{"compound": "TaMoSe3Te", "space_group": "P3m1, No. 156", "method": "PBE+D3(BJ)", "lattice constant a [Å]": 3.408, "lattice constant c [Å]": 12.84}
{"compound": "Si3Ge5", "space_group": "P-43m", "method": "PBEsol", "shear modulus (Hill average) [GPa]": 54.20, "Young's modulus (Hill average) [GPa]": 132.1, "energy of mixing from Si and Ge in the Fd-3m structure [meV/atom]": 20.66, "Poisson's ratio (Hill average)": 0.219, "Vickers hardness (empirical estimate) [GPa]": 8.184, "longitudinal speed of sound in a polycrystal [km/s]": 5.948}
{"compound": "AlBN2", "space_group": "Cm, No. 8", "system": "(010) surface, 6.8 Å slab", "method": "optB88-vdW", "electron affinity [eV]": 3.10}
{"compound": "In4As3P", "space_group": "P-43m, No. 215", "system": "neutral As antisite on the In site, 32-atom cell, chemical potentials of the pure elements", "method": "PBE", "defect formation energy [eV]": 1.54}